First-principles data

[PBEsol with the coupling to phonons] ScPtCu4 (space group F-43m): γ = 17.04 mJ/(mol K²)
[PBEsol with the coupling to phonons] KBaCu2P2 (space group P-3m1): γ = 3.89 mJ/(mol K²)